Simulation summary

According to r²SCAN, Ba$_{2}$AmTaO$_{6}$ (space group No. 148) has a magnetisation of 0.45 T.

According to r2SCAN+rVV10, Rb2PaSb2S6 (space group C2/m) has a magnetisation of 0.036 T.